DFT results

DD-RSH-CAM gives Sb(La) in cubic La2O3 (Wyckoff 8a site, 6-fold coordinated by O, mean neighbour distance 2.45 Å) a distance from the Sb atom to its nearest neighbour, O (charge +2) of 2.03 Å, a displacement of the Sb atom from the lattice site (charge +2) of 0.00 Å, a distance from the Sb atom to its nearest neighbour, O (charge 0) of 1.98 Å, a displacement of the Sb atom from the lattice site (charge 0) of 0.44 Å, a distance from the Sb atom to its nearest neighbour, O (charge -2) of 2.27 Å and a displacement of the Sb atom from the lattice site (charge -2) of 0.94 Å.